TiTa3B4 in Pmm2, orthorhombic
functional: r²SCAN+rVV10
density: 11.98 g/cm³
energy above competing phases: -9 meV/atom
cohesive energy: 7.82 eV/atom
states at Fermi level: 0.22 per eV per atom